Calculated properties

Calculations on UBr2F [R3m] with HSE yield a calculated least direct gap of 2.35 eV.

Calculations on rhombohedral TbOF with r²SCAN (remark: 4f levels left out) yield a calculated least direct gap of 5.44 eV.

Calculations on C15H11Cl2N3O2S [P-1] with HSE yield a calculated least direct gap of 3.74 eV and a calculated band gap with spin-orbit coupling of 3.69 eV.

With HSE, we obtain for Mg2Am3Sb3O14 [R-3m] a calculated least direct gap of 2.39 eV.

With HSE, we obtain for YAs2O4Cl [P4212] a calculated least direct gap of 4.35 eV and a calculated band gap with spin-orbit coupling of 4.29 eV.

Calculations on In2CrCl2F2 [P-1] with HSE yield a calculated least direct gap of 2.53 eV.

With HSE, we obtain for C7H8N2S [P2_1/c] a calculated least direct gap of 3.74 eV and a calculated band gap with spin-orbit coupling of 3.74 eV.

With HSE, we obtain for Ag2FeGeS4 [I-4] a calculated least direct gap of 2.20 eV.